Simulation summary

| formula | symmetry | case | functional | result |
|---|---|---|---|---|
| tetragonal Cu3Ni | P4/mmm | - | AM05 | electronic density of states near the Fermi level (within about 0.2 eV) 0.602 states/eV per atom; average vF 4.708 10⁵ m/s; energy difference ΔE with respect to the I4/mmm phase 0.60 meV per atom |
| rhombohedral LuLaSbTe | R3m | - | DFT (PBEsol) | electronic density of states near the Fermi level (within about 0.2 eV) 0.409 states/eV per atom; average vF 6.301 10⁵ m/s; isotropic shear modulus μ (Hill approximation) 33.38 GPa; polycrystalline Young's modulus (Hill) 85.31 GPa; elastic tensor component C11 108.0 GPa; elastic tensor component C12 32.90 GPa |
| tetragonal NiRh2YB | P4/mmm | +2% [100] uniaxial strain | DFT (PBEsol) | electronic density of states near the Fermi level (within about 0.2 eV) 0.064 states/eV per atom; energy relative to the unstrained structure 4.914 meV per atom; uniaxial stress (+ tensile, − compressive) 5.679 GPa |
| trigonal Al2AuPt3Y2 | P3m1 | in the unit cell of Y2Pt3NiAl2 | N12-SX | electronic density of states near the Fermi level (within about 0.2 eV) 0.426 states/eV per atom |
| MgLa2InN | P4/mmm | - | r2SCAN meta-GGA | electronic density of states near the Fermi level (within about 0.2 eV) 0.268 states/eV per atom; directionally averaged bare plasma frequency 2.078 eV; intraband plasma energy for polarisation parallel to the basal plane 2.008 eV; (ρλ)_avg over directions 49.19 10⁻¹⁶ Ω m²; ρλ figure of merit for basal-plane transport 49.49 10⁻¹⁶ Ω m²; c-axis resistivity–mean free path product 48.62 10⁻¹⁶ Ω m² |
| tetragonal In2Zr2Sc4ON | I4/mmm | - | rMS-RPBEl | electronic density of states near the Fermi level (within about 0.2 eV) 0.704 states/eV per atom |
| rhombohedral GeSi8C | R3m | - | BEEF-vdW | electronic density of states near the Fermi level (within about 0.2 eV) 0.041 states/eV per atom |
| PtIn2 | Fm-3m | +2.25% uniaxial strain along [110] | r2SCAN meta-GGA | electronic density of states near the Fermi level (within about 0.2 eV) 0.365 states/eV per atom; average vF 11.76 10⁵ m/s; energy relative to the unstrained structure 3.423 meV per atom; uniaxial stress (+ tensile, − compressive) 2.167 GPa |